According to r2SCAN meta-GGA, interstitially incorporated Rh in amorphous Si4O5N2 (charge +2, mean over cells' lowest sites) (remark: this method missed its lab check; a learned potential made the glass) has a d_min(Rh–X), X = any neighbouring atom of 1.93 angstrom. According to r2SCAN meta-GGA, a single Rh impurity atom in a borosilicate glass of composition four B to 15 Si (charge 0, mean over cells' lowest sites) (remark: this method missed its lab check; the glass is a bond-switching model) has a d_min(Rh–X), X = any neighbouring atom of 2.10 angstrom.